First-principles data

## Si(100)-(2×1) surface with every surface dimer terminated by one H per atom, etch step (*Si)2(*SiH)SiF + HCl(g) → (*Si)2SiClF + *SiH2 (HCl breaking the Si-Si dimer bond), 1.18 nm² cell
r²SCAN+rVV10 results
remark: this method missed its lab check on barriers
energy barrier from the adsorbed state: 1.33 eV
energy of the TS referenced to the separated reactants: 1.10 eV
energy barrier for the back reaction: 2.22 eV
overall energy barrier (largest energy rise from any state to any later state): 1.33 eV